- α-La2O9W2, W-site vacancy (VW), atomic position 2i: 0.22, 0.94, 0.27: r2SCAN with HSE06 band edges zero phonon line (hole capture at charge -2) 2.24 eV
- TiMnPtAl [F-43m]: r²SCAN electron polaron mass 1.1 m_e
- AlMg5Pd4 [P4/mmm, No. 123]: r²SCAN universal anisotropy index 4.7
- SiC2N4 (111) covered by Ir (111): r2SCAN+rVV10 (remark: this method failed a lab check: work of separation) work of separation 0.97 J/m²
- B4LaOs4 [P42/n, No. 86]: r²SCAN field gradient Vzz (Os) 16.3 ×10²¹ V/m², field gradient's asymmetry (Os) 0.86
- La6ReCl10 [P1]: r2SCAN+rVV10 electrons per atom (filled shells, La 5d) 1.7, band centre from the valence band top (filled shells, La 5d) -3.23 eV, electrons per atom (filled shells, La 4f) 0.2, band centre from the valence band top (filled shells, La 4f) -2.63 eV, electrons per atom (filled shells, Re 5d) 6.0, band centre from the valence band top (filled shells, Re 5d) -1.51 eV
- Mn3Nb2Sc [P4/mmm, No. 123]: r2SCAN with spin–orbit coupling orbital moments (spins along c, Sc) 0.007 μB
- Au2Cl8Pb [I422, No. 97]: r2SCAN+rVV10 field gradient Vzz (Au) 1.10 ×10²¹ V/m², field gradient's asymmetry (Au) 0.88, quadrupole coupling size (Au) 14.5 MHz, highest NQR line (Au) 8.13 MHz
- Li8Nb2O9 [P-1, No. 2], substitutional Cl impurity at the O site (ClO), 2i site, fractional coordinates 0.42, 0.36, 0.06, growth regime where this defect forms most readily: r2SCAN with HSE06 band edges (remark: further charges may be stable) formation energy with Fermi level at valence band top (charge +1) -2.18 eV
- STO [P4mm, No. 99], Ti-on-Sr antisite (TiSr): DD-RSH-CAM (remark: further charges may be stable; By its imaginary polar vibration the perfect crystal would distort at 0 K, and these numbers are for the undistorted form) transition level below conduction band (+2/+1) 1.55 eV
- MnNi2O6Sn [R3, No. 146]: r²SCAN Curie temperature 111 K, mean field temperature 175 K, Curie Weiss temperature -166 K, magnon bandwidth 61 meV
- silicon, interstitial W (W_i): DD-RSH-CAM zero phonon line (electron capture at charge +1) 0.69 eV, relaxation energy (electron capture at charge +1) 0.10 eV, emission peak if radiative (electron capture at charge +1) 0.59 eV, emission width at 300 K (electron capture at charge +1) 0.18 eV
- MgSe (100)/PbS (100) heterojunction: r2SCAN+rVV10 with HSE06 band edges (remark: this method missed its lab check) conduction offset (film less substrate) 1.52 eV
- westerveldite (iron arsenide): r2SCAN with spin–orbit coupling orbital moments (spins along a, Fe) 0.055 μB
- sulvanite (Cu3S4V): HSE06 with spin–orbit coupling undoped Seebeck coefficient with scattering by density of states (900 K) 1043 μV/K
- LaIrGeO [P4/nmm]: r²SCAN field gradient Vzz (Ir) 17.0 ×10²¹ V/m², field gradient's asymmetry (Ir) 0.00
- CdPt2Sr2 [Immm, No. 71]: r²SCAN field gradient Vzz (Pt) -25.9 ×10²¹ V/m², field gradient's asymmetry (Pt) 0.97
- scheelite-type KTcO4 [I41/a], N on O's site, in the growth that favours it most: r2SCAN with HSE06 band edges formation energy with Fermi level at valence band top (charge +2) -0.29 eV
- BaCaGa4O8 [Imm2, No. 44], substitutional La impurity at the Ba site (LaBa), in the growth limit that most favours this defect: r2SCAN with HSE06 band edges (remark: further charges may be stable) formation energy with Fermi level in mid gap -0.27 eV
- CaAu2GaAl [I-4m2]: r²SCAN field gradient Vzz (Au) -9.01 ×10²¹ V/m², field gradient's asymmetry (Au) 0.21
- IrPd4Y5 [P4/mmm, No. 123]: r²SCAN field gradient Vzz (Ir) 1.36 ×10²¹ V/m², field gradient's asymmetry (Ir) 0.00, quadrupole coupling size (Ir) 26.8 MHz, highest NQR line (Ir) 13.4 MHz
- Co2RuIr [I-4m2]: r²SCAN quadrupole coupling size (Ir) 54.8 MHz, highest NQR line (Ir) 27.4 MHz
- Bi2FeSc6 [P-62m, No. 189]: r2SCAN with spin–orbit coupling magnetic anisotropy constant 0.22 MJ/m³, magnetic anisotropy energy 0.29 meV per magnetic atom
- Cs2HoNp3O12 [R-3m, No. 166]: r²SCAN formation energy with spin-orbit coupling -3.023 eV/atom
- AuSb [P63/mmc], 197Au Mössbauer spectrum: r²SCAN quadrupole splitting (Au) -0.60 mm/s, field gradient Vzz (Au) -5.67 ×10²¹ V/m², field gradient's asymmetry (Au) 0.00
- Au2Ge2LaSr [Imm2, No. 44]: r²SCAN field gradient Vzz (Au) 41.9 ×10²¹ V/m², field gradient's asymmetry (Au) 0.02, quadrupole coupling size (Au) 554 MHz, highest NQR line (Au) 277 MHz
- IrO6Sr4 [R-3c, No. 167]: r²SCAN sizes of spin moments (with spin-orbit coupling, Ir) 0.12 μB, net spin moment (with spin-orbit coupling) 0.24 μB per formula unit
- orthorhombic ruthenium sesquisilicide: r2SCAN with spin–orbit coupling (remark: The undoped crystal's own electrons and holes change the coefficient by 10 μV/K or more up to 10¹⁸ per cm³ at 900 K, and the second set's often at heavier doping and lower temperature too. Those values hang on the gap, and on giving electrons and holes the same relaxation time. HSE06 gives these bands a gap of 1.08 eV) undoped conductivity over relaxation time (a, 300 K) 3.4e-06 ×10¹⁸ per Ω m s, undoped conductivity over relaxation time (b, 300 K) 9.6e-06 ×10¹⁸ per Ω m s, undoped conductivity over relaxation time (c, 300 K) 5.9e-06 ×10¹⁸ per Ω m s
- Ca3SnTe4 [P4/mmm, No. 123], Te-site vacancy (VTe), 1d position, fractional coordinates 0.5, 0.5, 0.5: DD-RSH-CAM transition level above valence band (+2/+1) 0.30 eV, transition level below conduction band (+2/+1) 0.65 eV, transition level above valence band (+1/0) 0.36 eV, transition level below conduction band (+1/0) 0.59 eV, transition level above valence band (0/-1) 0.83 eV, transition level below conduction band (0/-1) 0.12 eV
- Sn (100)/zinc blende-type BN (110): r2SCAN+rVV10 (remark: this method failed its lab check) work of separation 0.39 J/m²
- Pb0.867Sn0.133Se [Fm-3m], random alloy: HSE06 computed band gap 0.5 eV
- ZnMo2O4 [Fd-3m]: r2SCAN+U rms displacement along one axis at 0 K (Zn) 0.041 Å, rms displacement along one axis at 0 K (Mo) 0.033 Å, rms displacement along one axis at 0 K (O) 0.052 Å